Computed values

compound  symmetry  functional  heat of formation [eV/atom]
monoclinic Ag1 Sb1 Te1  No. 12  r²SCAN+rVV10  0.0